1. CsLuScF₇ [Amm2, no. 38]: SevenNet-0 (machine-learned potential) mean atomic volume 16 Å³ per atom
2. ScAuAg2 [I4/mmm]: HISS electronic density of states near the Fermi level (within about 0.2 eV) 0.266 states/eV per atom, ⟨vF⟩ 8.228 10⁵ m/s
3. Ga₂Al₂PSb₃ [Pmm2, no. 25]: HISS computed bandgap 1.1 eV
4. GeSi₁₁ [P4̄m2, no. 115]: PBEsol transverse sound velocity vt of the polycrystalline aggregate 4.836 km/s, θD from the mean sound velocity 584.9 K
5. PtNiGe₂Si₂ [R3̄m, no. 166], +2.4% strain applied along the [0001] axis: LDA electronic density of states near the Fermi level (within about 0.2 eV) 0.352 states/eV per atom
6. BaAu₂Ga₂ [I4/mmm, no. 139]: mBEEF electronic density of states near the Fermi level (within about 0.2 eV) 0.523 states/eV per atom
7. LaAgIn₂ [R3m, no. 160]: PBEsol mean atomic volume 24 Å³ per atom
8. ZrPt2S2Te4 [P3m1]: r²SCAN+rVV10 lowest optical phonon frequency at Γ (imaginary shown as negative) 24.30 cm^-1